Simulation summary

Task: estimate the HSE06@PBE result for AlBN2 (Amm2, orthorhombic) (at 3 GPa).
Answer: calculated direct gap E_g,dir 4.544 eV

Task: estimate the WC result for CoCuSn2 (P-3m1) (-0.5% biaxial strain in the (11-20) plane).
Answer: density of states N(E) averaged over approximately E_F ± 0.2 eV 0.643 states/eV per atom and average v_F 5.415 10⁵ m/s

Q: What does PBEsol give for rhombohedral cadmium metastannate (using the CaSnO3 cell parameters)?
A: The electron effective mass is 0.16 m_e.

Task: estimate the RPBE result for Hf2NP (R-3m, rhombohedral).
Answer: density of states N(E) averaged over approximately E_F ± 0.2 eV 0.226 states/eV per atom and average v_F 4.131 10⁵ m/s

Task: estimate the WC result for MnFe2Ni9 (P4/mmm, tetragonal).
Answer: density of states N(E) averaged over approximately E_F ± 0.4 eV 0.837 states/eV per atom, spin polarisation near the Fermi level -32.27 % and max. atomic spin moment m_s 3.169 μ_B

Q: What does SevenNet-l3i5 (machine-learned potential) give for Ba2CoNiSe4 (P4mm)?
A: The atomic volume is 25 Å3/atom.

Q: What does GFN1-xTB (tight binding) give for Si2GeSn (R3m, rhombohedral)?
A: The lowest zone-center optical phonon frequency (negative if imaginary) is 41.59 cm-1.

Task: estimate the LAK result for Sb2PCl (P3m1, trigonal) (at 3 GPa) (remark: doubtful).
Answer: density of states N(E) averaged over approximately E_F ± 0.4 eV 0.297 states/eV per atom

Experiment gives Ge (Fd-3m) a shear modulus of 54.8 GPa and a Young's modulus of 130 GPa.
Q: What does MACE-MPA-0+D3(BJ) (machine-learned potential) give for germanium (I4/mmm, tetragonal)?
A: The shear modulus (VRH average) is 23.94 GPa, the VRH-averaged elastic modulus E is 63.58 GPa, the elastic stiffness constant C11 is 95.78 GPa, the elastic stiffness constant C12 is 54.40 GPa, the elastic stiffness constant C13 is 35.53 GPa and the elastic stiffness constant C33 is 111.8 GPa.

Q: What does PBEsol give for SnGe (R3m) (+3% biaxial strain in the (0001) plane, other dimensions held)?
A: The density of states N(E) averaged over approximately E_F ± 0.2 eV is 0.182 states/eV per atom and the average in-plane normal stress (+ tensile, − compressive) is 2.971 GPa.

Task: estimate the rigid-ion Morse (force field) result for titanium orthosilicate (P321, trigonal).
Answer: atomic volume 19 Å3/atom

Q: What does r2SCAN give for Pb2ZrRuO6 (Pmm2) (remark: doubtful: it includes the strain energy of another functional's geometry)?
A: The ΔH_f is -1.9 eV per atom.